Computed values

Task: estimate the r2SCAN result for TaTi₄B₆ (Amm2).
Answer: density 6.52 g/cc, ΔE vs. competing phases 0 meV/atom, cohesive energy (E_coh) 6.77 eV per atom and density of states at the Fermi energy 0.33 per eV per atom

Task: estimate the r2SCAN result for Ir₃Bi₃O₁₁ (Pn3̄).
Answer: density 11.03 g/cc, ΔE vs. competing phases -9 meV/atom, cohesive energy (E_coh) 4.60 eV per atom and density of states at the Fermi energy 0.20 per eV per atom

Q: What does r2SCAN give for MoTaO₄ (Cmmm)?
A: The density is 7.97 g/cc, the ΔE vs. competing phases is 71 meV/atom and the cohesive energy (E_coh) is 6.68 eV per atom.

Task: estimate the r²SCAN+U result for VP₂O₇ (P2₁).
Answer: density 2.97 g/cc and ΔE vs. competing phases -10 meV/atom